α-cristobalite SiO2(101) surface with 4.9 single silanol groups per nm², O atom (in C4H10GaO3; bonded to 2 O) of the adsorbed product of the step O-GaEt2* + O3 → O-GaEt(OOOEt)* (earlier: GaEt3 binds at O-H and loses Et as C2H6), adsorbate coverage of 0.61 per nm² by r2SCAN ΔSCF on r2SCAN+rVV10 geometries (remark: its lab check passed, but had no case like this; the product may have lower forms; less sure, as electrons probably drifted into a level that the hole pulls down) → EB(O 1s) (adsorbate-free surface E_vac = 0, calibrated to one experimental line) 539.90 eV, O 1s core-level shift with respect to the substrate line 1.93 eV, core-hole screening contribution to the O 1s BE shift relative to the substrate signal -0.48 eV
bare a-Al2O3 surface, surface O atom (bonded to Al, and to C of the adsorbate; 0.6 Å above the adsorbate-free surface's top heavy atom) beside reacted CF2 (split into CF (on Al and O) and F (on Al)), adsorbate coverage of 0.90 per nm² by PBEsol ΔSCF on r2SCAN+rVV10 geometries (remark: its lab check passed, but had no case like this; one small patch, and a learned potential made the glass; other products may be lower; less sure, as electrons probably drifted into a level that the hole pulls down) → EB(O 1s) (adsorbate-free surface E_vac = 0, calibrated to one experimental line) 539.62 eV, O 1s core-level shift with respect to the substrate line 2.73 eV